Simulation summary

Q: What does vdW-DF-cx give for VMo3 in Fm-3m (remark: doubtful: it includes the strain energy of another functional's geometry)?
A: The formation enthalpy is -0.10 eV/atom.

Task: estimate the WC result for Pt2Ge in P6_3/mmc.
Answer: formation enthalpy -0.24 eV/atom

Task: estimate the r²SCAN+D3(BJ) result for VOCl2Br in C2/m.
Answer: formation enthalpy -1.55 eV/atom

Task: estimate the PET-OMAD-S (machine-learned potential) result for Cs2Ag2HfSe3S in P1.
Answer: formation enthalpy -1.01 eV/atom

Q: What does LDA give for K2Ag2TiSe4 in C222 (remark: doubtful: it includes the strain energy of another functional's geometry)?
A: The formation enthalpy is -0.88 eV/atom.

Task: estimate the HSE06 result for TiTa2NbC4 in P4/mmm (remark: doubtful: it includes the strain energy of another functional's geometry).
Answer: formation enthalpy -0.84 eV/atom

Task: estimate the optB88-vdW result for YZn2Al in R-3m.
Answer: formation enthalpy -0.35 eV/atom

Q: What does LAK give for YAuSe2 in R-3m?
A: The formation enthalpy is -1.38 eV/atom.

Q: What does HSE06 give for SnSi3CGe3 in P3m1?
A: The formation enthalpy is 0.24 eV/atom.

Q: What does PBEsol give for Bi8PdRh3 in C2/m?
A: The formation enthalpy is -0.19 eV/atom.

Q: What does LDA give for Mg8In in I4/mmm (remark: doubtful: it includes the strain energy of another functional's geometry)?
A: The formation enthalpy is -0.04 eV/atom.

Q: What does HSE06 give for Mo2MnS2Se4 in P3m1 (remark: not the ground state; doubtful: it includes the strain energy of another functional's geometry)?
A: The formation enthalpy is -0.60 eV/atom.

Task: estimate the PET-OMat-S (machine-learned potential) result for NaZn2AlTe4 in I-42m.
Answer: formation enthalpy -0.54 eV/atom

Q: What does PBEsol give for Mn3RuSn8 in P422?
A: The formation enthalpy is -0.09 eV/atom.

Task: estimate the HSE06 result for ScIrCo4 in F-43m.
Answer: formation enthalpy -0.30 eV/atom

Task: estimate the GAM result for HfAs2O6F2 in P-3m1 (remark: doubtful: it includes the strain energy of another functional's geometry).
Answer: formation enthalpy -1.95 eV/atom

Q: What does r2SCAN give for MnIrCu2 in I4/mmm?
A: The formation enthalpy is -0.07 eV/atom.

Q: What does PET-MAD-S 1.6 (machine-learned potential) give for Ba2MgBi2 in Cmc21?
A: The formation enthalpy is -1.03 eV/atom.

Q: What does r²SCAN+D3(BJ)-ATM give for BaHSCl in P63mc?
A: The formation enthalpy is -1.81 eV/atom.

Q: What does HSE06 give for CaCu2Al in R-3m (remark: doubtful: it includes the strain energy of another functional's geometry)?
A: The formation enthalpy is -0.25 eV/atom.

Task: estimate the N12 result for LaPd2Al in Pmmn.
Answer: formation enthalpy -0.84 eV/atom

Q: What does PBEsol+D3 give for Cu2HgSnSTe2Se in Cm (remark: doubtful: it includes the strain energy of another functional's geometry)?
A: The formation enthalpy is -0.17 eV/atom.

Task: estimate the BLYP result for SrAg2Se2 in P-3m1.
Answer: formation enthalpy -0.94 eV/atom

Task: estimate the mBEEF result for SrLaRu2Sn2 in P4mm (remark: doubtful: it includes the strain energy of another functional's geometry).
Answer: formation enthalpy -0.52 eV/atom